Computed values

PBE gives CaSrHf2O6 in Pmm2 a unit-cell parameter a of 4.116 Å, a cell parameter along the b axis of 8.233 Å, a length of lattice vector c of 4.220 Å, a ρ_calc of 6.743 g/cm^3 and a mean distance to the closest neighbouring atom of 2.143 Å.